DFT results

Calculations on MgSnAs2 in #160 (uniaxial strain ε = -1.5% along [11-20]) with r²SCAN+D3(BJ) (remark: doubtful) yield a density of states within about 0.2 eV of the Fermi level of 0.032 states/eV per atom.
Calculations on double perovskite Ba2CaOsO6 (P = 12 GPa) with TPSS yield a density of states within about 0.2 eV of the Fermi level of 0.451 states/eV per atom, a spin polarisation near the Fermi level of 80.54 % and a largest spin moment on one atom of 1.261 μB.
With LDA, we obtain for ordered Zr0.75Ti0.25Si in #6 (uniaxial strain ∥ [010]: -3%, transverse dimensions constant) a density of states within about 0.2 eV of the Fermi level of 0.297 states/eV per atom.
Calculations on Pd3Bi2AlCl2 in #119 (P = 2 GPa) with r²SCAN+rVV10 yield a density of states within about 0.2 eV of the Fermi level of 0.286 states/eV per atom.
Calculations on rock-salt YSb in Fm-3m with LDA yield a density of states within about 0.2 eV of the Fermi level of 0.144 states/eV per atom.
With revPBE, we obtain for K5NI2 in #123 (remark: doubtful) a density of states within about 0.2 eV of the Fermi level of 0.149 states/eV per atom.
With PBEsol, we obtain for a sheet of Fe2SeTe (remark: doubtful) a density of states within about 0.2 eV of the Fermi level of 0.486 states/eV per atom and a spin polarisation near the Fermi level of -30.76 %.
With PBE, we obtain for MnCoPtNi in #47 (under biaxial strain of -2.25% in the (100) plane) a density of states within about 0.2 eV of the Fermi level of 1.046 states/eV per atom, a mean Fermi velocity of 2.662 10⁵ m/s, a spin polarisation near the Fermi level of 31.26 % and a largest spin moment on one atom of 2.850 μB.
Calculations on TaWS4 in P-6m2 (+1% biaxial strain in the (0001) plane) with PBE+D3(BJ) yield a density of states within about 0.2 eV of the Fermi level of 0.393 states/eV per atom.
With PBEsol, we obtain for W2IrPt in #25 (uniaxial strain ε = +1% along [010]) a density of states within about 0.2 eV of the Fermi level of 0.479 states/eV per atom, a mean Fermi velocity of 5.493 10⁵ m/s, an energy relative to the unstrained cell of 2.610 meV/atom and a uniaxial stress, positive in tension of 5.686 GPa.
With PBEsol, we obtain for YGa2 in #191 a density of states within about 0.2 eV of the Fermi level of 0.415 states/eV per atom and a mean Fermi velocity of 6.362 10⁵ m/s.
With SCAN, we obtain for TbAg2Ga in #225 (uniaxial strain ε = -2.4% along [001]) a density of states within about 0.2 eV of the Fermi level of 1.427 states/eV per atom, a mean Fermi velocity of 1.804 10⁵ m/s, a spin polarisation near the Fermi level of -80.61 % and a largest spin moment on one atom of 5.865 μB.